formula; space group; method; result
Sr2CaAu; Cmcm, no. 63; DFT-r2SCAN; states at Fermi level with spin-orbit coupling 1.01 per eV per atom
NiAu6Zn5; Immm, no. 71; DFT-r2SCAN; states at Fermi level with spin-orbit coupling 0.35 per eV per atom
Ti4IrZn; P4/mmm, no. 123; DFT-r2SCAN; "states at Fermi level with spin-orbit coupling 0.62 per eV per atom; cohesive energy with spin-orbit coupling 4.89 eV/atom"
FrIrO3; P63/mmc, no. 194; DFT-r2SCAN; states at Fermi level with spin-orbit coupling 0.53 per eV per atom
Ta2Nb5Fe; Pbam, no. 55; DFT-r2SCAN; "states at Fermi level with spin-orbit coupling 0.97 per eV per atom; cohesive energy with spin-orbit coupling 6.40 eV/atom"
Ti2Fe2RhPtAl2; P-4m2, no. 115; DFT-r2SCAN; "states at Fermi level with spin-orbit coupling 0.35 per eV per atom; cohesive energy with spin-orbit coupling 5.24 eV/atom"
Hf6Co2Pt; Immm, no. 71; DFT-r2SCAN; "states at Fermi level with spin-orbit coupling 0.61 per eV per atom; cohesive energy with spin-orbit coupling 6.04 eV/atom"
Mg2Ag3Au3; Immm, no. 71; DFT-r2SCAN; states at Fermi level with spin-orbit coupling 0.28 per eV per atom